Computed values

wurtzite gallium nitride, Ge-on-Ga substitution next to a N interstitial (Ge_Ga–N_i), charge +1, spin 1/2, about C1 symmetry, nucleus: Ga with 4 N at 1.93 to 1.95 Å, 4.54 Å from the atom with the most spin / DD-PBE0 on HSE06 geometries / nuclear quadrupole coupling constant (NQCC) of gallium-69: -5.05 MHz / Voronoi atomic spin population ρ: 0.004 electrons
ruthenium monosilicide (RuSi) (Pm-3m), Ir-on-Ru substitution (IrRu), chemical potentials bounded by the elemental phases or spontaneous vacancy formation, competing compounds not considered / RPBE on r²SCAN geometries (remark: not checked against measurements) / Ir impurity formation energy in the Ru-rich limit, referenced to bulk Ir: -0.27 eV / Ir impurity formation energy in the Si-rich limit, referenced to bulk Ir: -0.74 eV
ditungsten carbide (W2C) (P-31m), Fe in solid solution, chemical potentials bounded by the elemental phases or spontaneous vacancy formation, competing compounds not considered / optB86b-vdW on r²SCAN geometries (remark: the same calculation in r2SCAN missed its lab check) / Q (V_W mechanism, equilibrium, W-rich, from the most stable site): 4.06 eV / equilibrium activation energy Q for diffusion via W vacancies in the C-rich limit, measured from its lowest-energy site: 3.98 eV
gas-phase dissociative electron attachment e⁻ + W(CO)4(NMe3) → W(CO)3(NMe3)⁻ + CO / B2GP-PLYP-D3(BJ)//ωB97X-D3(BJ) (remark: not checked against measurements) / thermodynamic energy threshold E_thr at 0 K: 0.98 eV
Si-rich hydrogenated amorphous silicon nitride (a-SiN:H, 13 at.% H, Si52N56H16 supercell), reaction Si-H + H2 → Si-H + H2 of one molecule with one Si-H bond, one typical site, r(Si–H) = 1.48 Å, CN of attacked Si = 1 H + 3 N, CN of leaving H = 1 Si / r²SCAN on r²SCAN+rVV10 geometries (remark: the same calculation in r2SCAN+rVV10 missed its lab check on reaction energies; the glass is a bond-switching model; an exchange, so it measures only a rearrangement of the glass) / reaction energy ΔE (from the isolated molecule and bare glass, byproduct released as gas, negative if favorable): 0.00 eV
SiH2Cl* on Si-terminated tetragonal WSi2(112) with Cl* preadsorbed at 8.0 nm⁻², lateral cell area: 1.24 nm² / rev-vdW-DF2 (remark: the surface itself rearranges; the layer rearranges into a higher form than its reference, and a lower one may exist; the layer has a lower arrangement that the search missed; may include a further rebuilding of the surface) / minimum Si-Si bond length between adsorbate and surface: 2.37 Å / intramolecular Si–H bond length of the adsorbed species: 1.49 Å / intramolecular Si–Cl bond length of the adsorbed species: 2.06 Å
Pt(111)-(2×2)-O (θ = 1/4, fcc sites), Pt atom (in C9H15Pt; bonded to 8 C) of the adsorbed product of the step Pt(MeCp)Me3 → C9H15Pt* + H* (Pt(MeCp)Me3 dissociates at a C-H bond of the ring's methyl), areal coverage of 0.94 per square nanometer / PBEsol ΔSCF on r²SCAN+rVV10 geometries (remark: not checked against measurements; the program warned about the relaxation's electronic state; the product may have lower forms; less sure for a transition metal in a compound) / core-level Pt 4f7/2 binding-energy shift (relative to Pt bonded to 8 C in gaseous Pt(MeCp)Me3, after adding the adsorbate-free surface's work function): -0.11 eV
amorphous In-Ga-Zn oxide (In:Ga:Zn = 1:4:1), O atom (bonded to 1 In and 2 Ga; 3.45 Å from the defect) at an O vacancy holding one H (charge +1; as H on metal; the missing O was bonded to 1 In, 2 Ga and 1 Zn; nearest metals Ga at 1.8 Å, Zn at 2.1 Å, Ga at 2.3 Å, In at 2.4 Å and Ga at 3.5 Å) / HSE06 on r²SCAN geometries (remark: such values missed their lab check; a learned potential made the glass) / ¹⁷O quadrupolar coupling constant C_Q: 5.45 MHz
β-silicon nitride (P63/m), Al-on-Si substitution next to an Al-on-Si substitution (AlSi–AlSi), charge -1, spin 1/2, about Cs symmetry, nucleus: Si with 4 N at 1.69 to 1.75 Å, 3.43 Å from the atom with the most spin, mean of 4 alike / r²SCAN on HSE06 geometries / Voronoi atomic spin population ρ: 0.000 electrons
layered hexagonal (held flat) AlN with Zn on 16.7% of the cation sites and Hf on 16.7% of the cation sites, clamped to the wurtzite phase's (0001) plane at -3% biaxial strain, one quasi-random Al32Zn8Hf8N48 cell / r²SCAN+rVV10 (remark: not checked against measurements) / lattice parameter a: 3.117 Å / c-axis lattice parameter: 5.031 Å
6-layer WS2 in AbA BcB AbA CaC BcB CaC stacking, stacking sequence read from the bottom up, capital letters denote anions / optB86b-vdW (remark: not checked against measurements) / E_VBM − E_vac (top side): -5.258 eV / CBM energy referenced to the top-surface vacuum level: -4.217 eV
bare wurtzite ZnO(10-10), ligand transfer O* + GeF4 → O-GeF3* + F*, which hands F to a top Zn atom (originally bonded to 3 O), 1.34 nm² cell / transition-state theory on RPBE//r²SCAN+rVV10 (remark: not checked against measurements; a higher saddle may lie on the way; the saddle covers only a later part of the step) / common logarithm of the elementary-step rate constant in s⁻¹ at 150 °C, referenced to the adsorbed state: 3.5 / common logarithm of the elementary-step rate constant in s⁻¹ at 250 °C, referenced to the adsorbed state: 5.1 / common logarithm of the elementary-step rate constant in s⁻¹ at 350 °C, referenced to the adsorbed state: 6.2
α-cristobalite SiO2(101) slab bearing 4.9 single silanols (≡Si-OH) per square nanometer of surface, band of the bend of OH bonded to Si (mixed with the Si-O stretch of OH bonded to Si; motion of the slab's own bonds; one mode per cell) at the reacting site before the step O-MoCl4* + H2S → O-MoCl3(SH)* + HCl (earlier: MoCl5 binds at O-H and loses Cl as HCl), A_cell = 1.6 nm² / GGA-PBEsol (remark: not checked against measurements) / IR intensity per cell from the dynamic dipole normal to the surface: 14 km/mol
2H-molybdenum diselenide, Rh-on-Mo substitution (RhMo) / HSE (remark: a further charge may be stable) / maximum stable charge state, q_max: 1 e
O vacancy plus H close to the interface between monoclinic-phase HfO2(001) and amorphous SiO2, 0.6 angstroms inside the SiO2 (amorphous) from interface 1 / r²SCAN (remark: one site in one model; a metastable level in HSE06; the passivant doesn't stay bonded at the defect; a nearby site is lower; a lower state of another sort isn't counted; includes a wider rearrangement of the stack; the same calculation in HSE06 missed its lab check) / (+3/+2) charge transition level above the VBM of monoclinic HfO2: 3.48 eV
PtAl (P213), free-standing (100) slab, 0.73 nm thick,, 6 atomic layers thick, Al/Pt termination on both sides, each cut 0.92 Å above the adjacent Al/Pt layer, ordered F adsorption on the top side at a coverage of 4.2 atoms/nm² / r²SCAN (remark: this method missed its lab check on elements' work functions) / work function Φ averaged over both faces: 5.60 eV